With r2SCAN+rVV10, we obtain for C4H2N2Te4 (space group P21/c) (at 4.5 GPa) (remark: doubtful: it relaxed to a cell whose proportions differ from the given one's by over 8%) a density of electronic states g(E) within roughly 0.4 eV on either side of the Fermi level of 0.258 states/eV per atom.
With PBEsol, we obtain for Hf<sub>2</sub>ZrTiO<sub>8</sub> (space group C2/m, monoclinic) (remark: doubtful) an effective mass of electrons of 1.05 m_e.
With PET-MAD-S 1.6 (machine-learned potential), we obtain for NaAg₂AlCl₆ (space group R3) (under biaxial strain of +2.4% in the (101̄0) plane) a volume of 23.1 Å^3/atom.
With r2SCAN+D3(BJ), we obtain for beta-krypton difluoride (space group P4<sub>2</sub>/mnm, tetragonal) (at 3 GPa) a volume of 17.3 Å^3/atom.